Computed values

NaLi2AlF6 (space group R3) was studied in r2SCAN, where its ΔHf equals -3.4 eV atom⁻¹.
Within r²SCAN+rVV10, BiMoI4Br2 (space group C2) is found to have a ΔHf of -0.5 eV atom⁻¹.
rock-salt PbSe was studied in r2SCAN, where its ΔHf equals -0.7 eV atom⁻¹. In the lab, PbSe (Fm-3m) shows a formation enthalpy of -103.2 kJ/mol (clausthalite, 298 K).
Within PBE, Ba2CuGaS4 (space group Fddd) is found to have a ΔHf of -1.3 eV atom⁻¹.
Within r²SCAN+rVV10, Cs2LaLuO4 (space group C2/m) is found to have a ΔHf of -2.9 eV atom⁻¹.
TlLuSe2 (space group R-3m) was studied in rev-vdW-DF2, where its ΔHf equals -1.3 eV atom⁻¹.
Pd3Tl2BiS (space group R3m) was studied in r2SCAN, where its ΔHf equals -0.3 eV atom⁻¹.
Within PBE, InZr2F9 (space group P-3m1) is found to have a ΔHf of -3.4 eV atom⁻¹.
Within r²SCAN+U+rVV10, ordered MnI0.5Br0.5Cl (space group R3m) is found to have a ΔHf of -1.3 eV atom⁻¹.
Within r²SCAN+U, Mg3V2O5 (space group C2/m) is found to have a ΔHf of -2.7 eV atom⁻¹.
Within r2SCAN, CaTi2O4 (space group Cmcm) is found to have a ΔHf of -3.2 eV atom⁻¹.
Within PBE, CoWO2F4 (space group C2) is found to have a ΔHf of -2.2 eV atom⁻¹.
Mn3Be (space group Pm-3n) was studied in PBE, where its ΔHf equals -0.1 eV atom⁻¹.
Within r2SCAN, BaReN2 (space group P4/mmm) is found to have a ΔHf of -0.6 eV atom⁻¹.
Within optB86b-vdW, ordered TaTe0.5Se1.5 (space group P3m1) is found to have a ΔHf of -0.7 eV atom⁻¹.
Within r²SCAN+rVV10, Li3B2Cl9 (space group P-1) is found to have a ΔHf of -1.6 eV atom⁻¹.